AlGa2As3 (Imm2), +1.6% biaxial strain in the (001) plane, other dimensions held by GGA-PBEsol => lowest Γ-point phonon frequency excluding acoustic modes (imaginary reported as negative) 76.54 cm⁻¹
SnGe2Si3N8 (Pm), +2% uniaxial strain along [001] by GGA-PBE => lowest Γ-point phonon frequency excluding acoustic modes (imaginary reported as negative) 88.44 cm⁻¹, average ε_∞ 5.021, isotropically averaged refractive index n(λ → ∞) 2.241